First-principles data

Compound; Symmetry; System; experiment; Functional; Lowest q = 0 optical phonon frequency ν_opt (minus sign if imaginary) [cm-1]; ⟨ε_∞⟩; Polarization-averaged long-wavelength refractive index
tetragonal scheelite BVO; I4_1/a; biaxial ε_∥ = -1.5%, (110) plane; unstrained BiVO4 (phase not stated): refractive index = 2.45 (at 670 nm, mean index); GGA-PBEsol; 73.46; 7.324; 2.706